{"formula": "trigonal ZrPCl", "sg": "#156", "case": "biaxial ε∥ = -1.2%, (0001) plane", "xc": "PET-OMAD-S+D3(BJ) (machine-learned potential)", "remark": "without LO-TO splitting", "highest Γ-point phonon frequency [1/cm]": 357}
{"formula": "CoPtGe2Si2", "sg": "R-3m", "xc": "SevenNet-l3i5 (machine-learned potential)", "remark": "without LO-TO splitting", "highest Γ-point phonon frequency [1/cm]": 278}
{"formula": "trigonal TiSnSe4", "sg": "#156", "case": "+1.5% [0001] uniaxial strain", "xc": "PBE+D3(BJ)", "remark": "without LO-TO splitting", "highest Γ-point phonon frequency [1/cm]": 271}
{"formula": "tetragonal NbTeF2", "sg": "#123", "case": "biaxial ε∥ = +2.4%, (001) plane", "xc": "MACE-MPA-0 (machine-learned potential)", "remark": "without LO-TO splitting", "highest Γ-point phonon frequency [1/cm]": 313}
{"formula": "orthorhombic ordered AlP0.25As0.75", "sg": "#38", "xc": "PBEsol", "remark": "without LO-TO splitting", "highest Γ-point phonon frequency [1/cm]": 400}
{"formula": "monoclinic In4TeSe2S", "sg": "#8", "xc": "MACE-MPA-0 (machine-learned potential)", "remark": "without LO-TO splitting", "highest Γ-point phonon frequency [1/cm]": 285}
{"formula": "rhombohedral LuAl3O6", "sg": "#146", "xc": "PBE", "remark": "without LO-TO splitting", "highest Γ-point phonon frequency [1/cm]": 709}
{"formula": "Cd4HgTe5", "sg": "Imm2", "xc": "PET-OMat-S (machine-learned potential)", "remark": "without LO-TO splitting", "highest Γ-point phonon frequency [1/cm]": 143}
{"formula": "trigonal ordered HgS0.5Se0.5", "sg": "#156", "xc": "SevenNet-0 (machine-learned potential)", "remark": "without LO-TO splitting", "highest Γ-point phonon frequency [1/cm]": 250}
{"formula": "tetragonal HfZrGe2O8", "sg": "#82", "xc": "PBE", "remark": "without LO-TO splitting", "highest Γ-point phonon frequency [1/cm]": 745}
{"formula": "hexagonal Hf2Nb3N5", "sg": "#187", "xc": "PET-OMat-S (machine-learned potential)", "remark": "without LO-TO splitting", "highest Γ-point phonon frequency [1/cm]": 628}
{"formula": "cubic YGa3", "sg": "#221", "xc": "LDA", "remark": "without LO-TO splitting", "highest Γ-point phonon frequency [1/cm]": 219}